Formula	Symmetry	Case	Functional	Remark	Result
hexagonal TiNb3C2N2	P-6m2	-	DFT (PBE)	-	unit-cell parameter a 3.039 angstrom; lattice constant c 10.73 angstrom
Pd2PtCo3O6	-	(100) film, about 13 Å thick, orientation given in the ordered crystal's axes, with sulfur in place of the outermost oxygen	r2SCAN meta-GGA	-	WF 5.34 eV
monoclinic ordered CoGe0.5Si0.5	P2_1	(001)-oriented surface, 8.9 Å thick layer	DFT (PBEsol)	doubtful: it includes the strain energy of another functional's geometry	surface energy 2.20 J/m2
tetragonal Ti3Pd5	P4/mmm	substitutional Au impurity at the Pd site (AuPd) (next to 5 Pd and 5 Ti), site fraction 1/20	PW91	doubtful: it includes the strain energy of another functional's geometry	substitution energy E_sub 0.12 eV